- Sc$_2$Si$_3$S in Cmcm, orthorhombic: r2SCAN ΔE$_f$ -0.9 eV per atom